Calculated properties

With RPBE on rescaled r2SCAN geometries, we obtain for the substitutional Si-S pair (both on Cu sites) in Cu (copper) (Fm-3m, cubic) (supercell of 108 sites, relaxed pair distance 5.24 Å, unrelaxed 5.05 Å, 1 shared host neighbour) (remark: the same calculation in r2SCAN missed its lab check on indium's pairs in Cu and Ag) a binding energy Eb (positive values indicate an attractive interaction) of 0.001 eV.